{"formula": "amorphous HfO2 with 6.7×10¹⁴ OH/cm²", "case": "reaction O-H* + Hf(MeCp)2Me2 → O-Hf(MeCp)Me2* + MeCpH (Hf(MeCp)2Me2 = dimethylbis(methylcyclopentadienyl)hafnium) at a full inhibitor layer of butanethiol (bound by BuSH + OH* → C4H9S* + H2O; 3.3 per nm²), slab cell with a surface area of 1.19 nm²", "xc": "rev-vdW-DF2//r²SCAN+rVV10", "remark": "not checked against measurements; a higher saddle may lie on the way; a surface atom is drawn up, over an unknown barrier; an unconfirmed saddle; one patch of a glass that a learned potential made", "apparent barrier (transition state vs. separated reactants) [eV]": 2.28, "activation barrier relative to the adsorbed state [eV]": 3.01, "ΔE‡ shift of the TS level by the inhibitor (inhibited − uninhibited, best site on each) [eV]": 2.15}
{"formula": "amorphous Si3N4 with 4.3 NH2 and 4.3 NH per 100 Å² of surface", "case": "reaction N-H* + MoCl5 → N-MoCl4* + HCl at a full inhibitor layer of acetylacetone (enol) (bound by Hacac + NH2* → C5H7O2* + NH3; 3.4 per nm²), slab cell with a surface area of 1.16 nm²", "xc": "optB88-vdW//r²SCAN+rVV10", "remark": "not checked against measurements; from a constrained structure, not a true saddle; its edge-sharing tetrahedra may be unusually reactive; one patch of a glass that a learned potential made; the slab has a lower form", "apparent barrier (transition state vs. separated reactants) [eV]": 4.71, "activation barrier relative to the adsorbed state [eV]": 6.26, "ΔE‡ shift of the TS level by the inhibitor (inhibited − uninhibited, best site on each) [eV]": 5.73}
{"formula": "methylated amorphous SiO2 (a model of SiOCH), with 2.8 Si-CH3 and 1.4 OH per nm²", "case": "reaction O-H* + MoCl5 → O-MoCl4* + HCl at a full inhibitor layer of (dimethylamino)trimethylsilane (bound by SiMe3(NMe2) + H* → SiC3H9* + C2H7N; 0.7 per nm²), 1.45 nm² cell", "xc": "HSE06-D3(BJ)//r²SCAN+rVV10", "remark": "not checked against measurements; one patch of a glass that a learned potential made; the slab may have a lower form", "apparent barrier (transition state vs. separated reactants) [eV]": 1.61, "activation barrier relative to the adsorbed state [eV]": 2.36, "ΔE‡ shift of the TS level by the inhibitor (inhibited − uninhibited, best site on each) [eV]": 1.84, "final-state energy with products adsorbed, relative to reactants at infinite separation [eV]": 0.59, "reaction energy from the separated reactants to the separated products [eV]": 0.80}
{"formula": "amorphous Al2O3 with 7.2×10¹⁴ OH/cm²", "case": "reaction O-H* + MoCl5 → O-MoCl4* + HCl at a full inhibitor layer of methanethiol (bound by MeSH + OH* → CH3S* + H2O; 4.5 per nm²), slab cell with a surface area of 1.11 nm²", "xc": "HSE06-D3(BJ)//r²SCAN+rVV10", "remark": "not checked against measurements; one patch of a glass that a learned potential made; the slab has a lower form", "apparent barrier (transition state vs. separated reactants) [eV]": 0.52, "activation barrier relative to the adsorbed state [eV]": 2.19, "ΔE‡ shift of the TS level by the inhibitor (inhibited − uninhibited, best site on each) [eV]": 1.97, "final-state energy with products adsorbed, relative to reactants at infinite separation [eV]": -1.04, "reaction energy from the separated reactants to the separated products [eV]": -0.64}
{"formula": "bare W(110)", "case": "reaction RuCp2 → Ru(C5H5)* + C5H5* (RuCp2 = bis(cyclopentadienyl)ruthenium), 1.13 nm² cell", "xc": "RPBE//r²SCAN+rVV10", "remark": "r2SCAN+rVV10 missed its lab check on barriers; a higher saddle may lie on the way; crowded by its periodic images", "apparent barrier (transition state vs. separated reactants) [eV]": -1.08, "highest barrier measured from an on-path minimum [eV]": 0.38}
{"formula": "TiN(111), with a full layer of O in the places of the next N, and H on one O in three, carrying the product of O-H* + RuO4 → O* and (RuO4·H)*", "case": "reaction RuO3(OH)* + H2 → RuHO2(OH)2*, slab cell with a surface area of 0.93 nm²", "xc": "rev-vdW-DF2//r²SCAN+rVV10", "remark": "not checked against measurements; the reference surface relaxed to a lower form", "apparent barrier (transition state vs. separated reactants) [eV]": 0.16, "final-state energy with products adsorbed, relative to reactants at infinite separation [eV]": -1.11}
{"formula": "bare Ru(0001)", "case": "reaction HfCp(NMe2)3 → Hf(C5H5)(NMe2)2* + NMe2* (HfCp(NMe2)3 = (cyclopentadienyl)tris(dimethylamido)hafnium) at a full inhibitor layer of 1-hexyne (bound by BuCCH → C6H9* + ½ H2; 6.3 per nm²), 1.57 nm² cell", "xc": "r²SCAN+rVV10", "remark": "not checked against measurements; a surface atom is drawn up, over an unknown barrier; from a constrained structure, not a true saddle", "apparent barrier (transition state vs. separated reactants) [eV]": 9.17, "activation barrier relative to the adsorbed state [eV]": 9.80, "ΔE‡ shift of the TS level by the inhibitor (inhibited − uninhibited, best site on each) [eV]": 11.66}
{"formula": "amorphous SiOCN (hydrogen content 11 at.%, cell composition Si40O40N18C10H14)", "case": "reaction Si-O + HF → Si-F + H-O of one molecule with one Si-O bond, one site chosen for a low-lying TS, d(Si–O) = 1.63 Å, ∠Si–O–Si = 144°, 4 O on the attacked Si, 2 Si on the leaving O", "xc": "r²SCAN on r²SCAN+rVV10 geometries", "remark": "barely checked against measurements; the glass is a bond-switching model; probably about 0.2 eV too low, to judge by coupled cluster on molecules", "energy of the transition state with respect to the separated reactants (free molecule and glass) [eV]": 0.34, "activation barrier ΔE‡ referenced to the molecule's most stable precursor state at the bond [eV]": 0.79}
{"formula": "bare Cu(111) surface", "case": "reaction HfCp(NMe2)3 → Hf(C5H5)(NMe2)2* + NMe2* (HfCp(NMe2)3 = (cyclopentadienyl)tris(dimethylamido)hafnium) at a full inhibitor layer of ethanol (bound by EtOH → C2H5O* + ½ H2; 4.7 per nm²), less one molecule per cell,, slab cell with a surface area of 1.48 nm²", "xc": "optB88-vdW//r²SCAN+rVV10", "remark": "not checked against measurements; an unconfirmed saddle; includes a rearrangement of the surface; the inhibitors move aside, over an unknown barrier", "apparent barrier (transition state vs. separated reactants) [eV]": -0.65, "activation barrier relative to the adsorbed state [eV]": 0.38, "ΔE‡ shift of the TS level by the inhibitor (inhibited − uninhibited, best site on each) [eV]": -0.25}
{"formula": "amorphous TiO2 with 4.1×10¹⁴ OH/cm²", "case": "reaction [C2H3O2]* + TiCl4 → Cl* + [C2H3O2]TiCl3* at a full inhibitor layer of acetic acid (bound by AcOH + OH* → C2H3O2* + H2O; 4.1 per nm²), less one molecule per cell,, slab cell with a surface area of 1.46 nm²", "xc": "ωB97M-V//r²SCAN+rVV10", "remark": "not checked against measurements; one patch of a glass that a learned potential made", "apparent barrier (transition state vs. separated reactants) [eV]": 0.35, "activation barrier relative to the adsorbed state [eV]": 1.18, "final-state energy with products adsorbed, relative to reactants at infinite separation [eV]": -0.70}